DFT-r2SCAN predicts that a neutral magnesium vacancy (V_Mg) in MgNi₃C (Pm3̄m, cubic) (Mg-rich limit) has a unrelaxed formation energy of 2.51 eV.
DFT-r2SCAN gives a neutral barium vacancy (V_Ba) in Ba₂Mo₃As₃ (P6̄m2, hexagonal) (1a site (0, 0, 0), Ba-rich conditions) a unrelaxed formation energy of 2.80 eV and a change of net moment of 0.0 μB.
DFT-r2SCAN predicts that a neutral oxygen vacancy (V_O) in Pb₂CdTeO₆ (C2/c, monoclinic) (at (0.16, 0.05, 0.85), Wyckoff 8f, μ_O at the O-rich limit) has a unrelaxed formation energy of 3.47 eV and a change of net moment of 0.0 μB.
r2SCAN+rVV10 gives a neutral indium vacancy (V_In) in AgIn₃P₂Se₂ (P4̄m2, tetragonal) (Wyckoff position 2f at (0.5, 0.5, 0.26), in the In-rich limit) a unrelaxed formation energy of 4.59 eV.
DFT-r2SCAN gives a neutral aluminum vacancy (V_Al) in AlSiCN (P3m1, trigonal) (Al-rich limit) a unrelaxed formation energy of 9.06 eV and a change of net moment of 3 μB.
DFT-r2SCAN predicts that a neutral copper vacancy (V_Cu) in Cu₄O(PO₄)₂ (P1̄, triclinic) (under Cu-rich conditions, 2i site with fractional coordinates 0.39, 0.61, 0.76) has a unrelaxed formation energy of 4.06 eV and a change of net moment of 1.1 μB.
r2SCAN+rVV10 predicts that a neutral In vacancy in BiInTe (Pnma) (In-rich) has a unrelaxed formation energy of 2.78 eV.
DFT-r2SCAN gives a neutral Zn vacancy in Zr3ZnN (Cmcm) (Zn-rich) a unrelaxed formation energy of 2.20 eV and a change of net moment of 0.0 μB.
DFT-r2SCAN predicts that a neutral magnesium vacancy (V_Mg) in Ca₄MgAu (F4̄3m, cubic) (Mg-rich limit) has a unrelaxed formation energy of 1.06 eV.
DFT-r2SCAN gives a neutral zirconium vacancy (V_Zr) in Zr₅Rh₂In₄ (Pbam, orthorhombic) (2a site (0, 0, 0), Zr-rich conditions) a unrelaxed formation energy of 1.69 eV and a change of net moment of 0.0 μB.
DFT-r2SCAN gives a neutral As vacancy in GaAlAsP (R3m) (As-rich) a unrelaxed formation energy of 4.55 eV and a change of net moment of 1 μB.
DFT-r2SCAN predicts that a neutral scandium vacancy (V_Sc) in cubic ScF₃ (Sc-rich limit) has a unrelaxed formation energy of 21.80 eV and a change of net moment of 1 μB.